Simulation summary

Q: What does PBEsol give for FeNi2C (space group Cc)?
A: The avg. distance from Ni to its 2 NNs is 1.874 Å and the avg. distance from Fe to its 2 NNs is 1.866 Å.